Simulation summary

We ran Boltzmann equation in the hybrid HSE06 on magnesium carbodiimide (space group R-3m) and found that its share of the lattice thermal conductivity that is tunnelling between modes at 300 K by the Boltzmann equation in HSE06 is 1.21 %, its ratio of the best direction's lattice thermal conductivity to the worst's at 300 K by the Boltzmann equation in HSE06 is 1.33, its lattice thermal conductivity in its worst direction at 300 K by the Boltzmann equation in HSE06 is 19.77 W/(m K), its mean width of the phonons, as a share of their frequency, at 300 K by the Boltzmann equation in HSE06 is 1.19 %, its mean lattice thermal conductivity at 300 K by the Boltzmann equation in HSE06 is 21.92 W/(m K) and its mean lattice thermal conductivity in HSE06 at 300 K in grains of 20 nm is 10.82 W/(m K).

When CsCl-type ScIr is calculated with DFT-r2SCAN, the net magnetic moment is 0.00 μB per atom.

We ran DFT-r2SCAN on a Ba3CaSi8(21-31) slab (space group R32) and found that its surface energy is 0.73 J/m².

When stannite CZGeSe (space group I-42m) (temperature: 300) is calculated with Boltzmann equation in the hybrid HSE06, the mean lattice thermal conductivity at 300 K by the Boltzmann equation in HSE06 is 5.85 W/(m K), the lattice thermal conductivity in its worst direction at 300 K by the Boltzmann equation in HSE06 is 5.35 W/(m K), the ratio of the best direction's lattice thermal conductivity to the worst's at 300 K by the Boltzmann equation in HSE06 is 1.14, the mean width of the phonons, as a share of their frequency, at 300 K by the Boltzmann equation in HSE06 is 2.50 % and the share of the lattice thermal conductivity that is tunnelling between modes at 300 K by the Boltzmann equation in HSE06 is 2.00 %. In the lab, Cu2ZnGeSe4 (phase not stated) shows a thermal conductivity of 3.21 W/(m K) (300 K).

When ordered inverse spinel dizinc titanate is calculated with DFT-r2SCAN, the lattice thermal conductivity in its best direction at 300 K by the Boltzmann equation in r2SCAN is 5.17 W/(m K).

We ran DD-r2SCANH with spin-orbit coupling on AgMgGaSe3 (space group Cm) and found that its excess of the least direct gap over the band gap by DD-r2SCANH is 0.05 eV.

We ran DFT-r2SCAN on HfCuAu (space group I4mm) and found that its bulk modulus is 160 GPa.

When stishovite (silicon(IV) oxide) (space group P4_2/mnm) is calculated with Kwant, on bands from HSE06 with spin-orbit coupling (remark: or less), the peak forward tunnelling current is -6 log₁₀ of A/cm² and the tunnelling current at a reverse bias of 0.3 V is -6 log₁₀ of A/cm².

We ran DFT-r2SCAN on PdGe2 (space group Pnnm) and found that its phonon-limited resistivity at 300 K along the best direction in r2SCAN, with any correction for spin-orbit coupling is 13.32 μΩ cm.

We ran DFT-r2SCAN on a DyPdZn(11-20) slab (space group P-62m) and found that its surface energy is 1.28 J/m².

We ran DFT-r2SCAN on LuBiS3 (space group Pnma) (temperature: 300) and found that its lattice thermal conductivity in its best direction at 300 K by the Boltzmann equation in r2SCAN is 2.50 W/(m K), its mean lattice thermal conductivity with one isotope of each element at 300 K by the Boltzmann equation in r2SCAN is 1.59 W/(m K), its share of the heat-carrying phonons' scattering that is by four-phonon collisions at 300 K by the Boltzmann equation in r2SCAN is 8.8 %, its free path beyond which half of the heat is carried at 300 K by the Boltzmann equation in r2SCAN is 12.1 nm, its lattice thermal conductivity along a at 300 K by the Boltzmann equation in r2SCAN is 0.89 W/(m K) and its lattice thermal conductivity along b at 300 K by the Boltzmann equation in r2SCAN is 2.50 W/(m K).

When NaScSi2O6 (space group C2/c) is calculated with DFT-r2SCAN, the bulk modulus is 112 GPa.

We ran Meep, on r2SCAN on CaNi2Zn3 (space group P6/mmm) and found that its wire-grid extinction ratio at 248 nm is 15.1 dB and its wire-grid transmittance at 248 nm is 39 %.

We ran r2SCAN+U on Ba3Mn2TiO9 (space group R-3m) and found that its calculated band gap is 2.25 eV.

We ran DFT-r2SCAN on Mg2SnSiP4 (space group I-4) and found that its lattice thermal conductivity in its best direction at 300 K by the Boltzmann equation in r2SCAN is 17.04 W/(m K).

When BiAsS3 (space group Pnma) is calculated with HSE06+D3, the calculated band gap is 1.66 eV.

When Fe13Ga3 (space group Amm2) is calculated with DFT-r2SCAN, the net magnetic moment is 2.11 μB per atom.

We ran DFT-r2SCAN on Zr2Mn3Ni (space group P6_3/mmc) and found that its largest atomic moment is 3.29 μB, its magnetisation is 0.94 T, its size of the spin polarisation at Fermi level is 51 % and its lead of parallel spins over the best other order is 22 meV per magnetic atom.

We ran Boltzmann equation in r2SCAN on MnScGaS4 (space group Imma) (temperature: 300) (remark: without scattering by electrons or spins) and found that its mean lattice thermal conductivity in r2SCAN at 300 K is 5.83 W/(m K), its lattice thermal conductivity in its worst direction at 300 K by the Boltzmann equation in r2SCAN is 5.43 W/(m K) and its ratio of the best direction's lattice thermal conductivity to the worst's at 300 K by the Boltzmann equation in r2SCAN is 1.18.

When Ag2HgSnTe3S (space group Cm) is calculated with r2SCAN+rVV10, the density-of-states mass of the electrons is 0.10 mₑ, the density-of-states mass of the holes is 1.09 mₑ, the electrons' least distance to the next band, among the states near their edge is 1.40 eV, the electron mass in the lightest direction is 0.10 mₑ, the electron mass in the heaviest direction is 0.15 mₑ and the distance from the electrons' edge to the other spin's is 0.00 eV.

When Sc3TaN4 (space group P6_3/mmc) is calculated with DFT-r2SCAN, the shear modulus is 190 GPa and the Young's modulus is 455 GPa.

We ran HSE06 with spin-orbit coupling on BiCuP2Se6 (space group R-3) and found that its excess of the least direct gap over the band gap by HSE06 with spin-orbit coupling is 0.19 eV and its narrowing of HSE06's band gap by spin-orbit coupling is 0.32 eV.

We ran r2SCAN+rVV10 on Mg2HgCdSe4 (space group I-4) and found that its density is 5.15 g/cm³, its energy above competing phases is 25 meV/atom and its cohesive energy is 3.02 eV/atom.

When Heusler Fe2CrAl is calculated with DFT-r2SCAN, the chroma C* is 4, the lightness L* is 79, the redness a* is 4, the yellowness b* is -2, the least plasma energy over polarisations is 2.49 eV and the ratio of the second-greatest to the greatest of the three principal plasma energies is 1.

We ran r2SCAN+D4 on cadmium hydroxide chloride (space group P-3m1) and found that its density is 4.48 g/cm³ and its energy above competing phases is 70 meV/atom.

When iron(II) diphosphate (space group P-1) is calculated with r2SCAN+U, the density is 3.85 g/cm³ and the energy above competing phases is -16 meV/atom.

When Ba2NF (space group R-3m) (temperature: 300, carriers: electrons, doping: 19) is calculated with DFT-r2SCAN, the longitudinal modulus, as AMSET was given it is 86 GPa.

We ran DFT-PBEsol on B1 neodymium monoselenide and found that its phonon-limited resistivity at 300 K along the best direction is 24.72 μΩ cm, its ratio of the highest to the lowest resistivity by direction is 1.00, its phonon-limited resistivity at 77 K by Ziman's formula is 5.21 μΩ cm, its rise of the phonon-limited resistivity with temperature at 300 K is 0.344 % per K, its Drude lifetime of the electrons at 300 K is 4.8 fs and its plasma energy in PBEsol is 6.44 eV.

When Bi2In4S9 (space group P-3c1) is calculated with Boltzmann equation in r2SCAN, the share of the lattice thermal conductivity that is tunnelling between modes at 300 K by the Boltzmann equation in r2SCAN is 23.05 %, the ratio of the best direction's lattice thermal conductivity to the worst's at 300 K by the Boltzmann equation in r2SCAN is 1.37, the lattice thermal conductivity in its worst direction at 300 K by the Boltzmann equation in r2SCAN is 1.47 W/(m K), the mean width of the phonons, as a share of their frequency, at 300 K by the Boltzmann equation in r2SCAN is 4.29 % and the mean lattice thermal conductivity at 300 K by the Boltzmann equation in r2SCAN is 1.65 W/(m K).

When La11Sn10 (space group I4/mmm) is calculated with DFT-r2SCAN, the largest atomic moment is 0.28 μB, the magnetisation is 0.00 T, the size of the spin polarisation at Fermi level is 0.00 % and the lead of parallel spins over the best other order is -11 meV per magnetic atom.

We ran DFT-r2SCAN on calcium scandium oxide (space group Pmmn) and found that its shear modulus is 60 GPa and its Young's modulus is 155 GPa.

We ran MPB, on r2SCAN with the gap of HSE06 on alpha-bismuth orthotantalate and found that its least pitch of two waveguides at 450 nm is 600 nm.